Simulation summary

One impact of a neutral 5 eV F atom on adsorbate-free amorphous InGaZnO<sub>4</sub> (incident along the normal, aimed at a point 0.1 Å from the highest In atom, on a line that passes 1.69 Å from O at the top and 0.10 Å from In 1.2 Å below the top, slab at 0 K) was studied in r2SCAN molecular dynamics (remark: not checked against measurements; one trajectory, not a mean; a learned potential made the glass), where its exit angle of the scattered F from the surface normal equals 12 ° and its angular deflection of the scattered fluorine from its initial direction equals 168 °.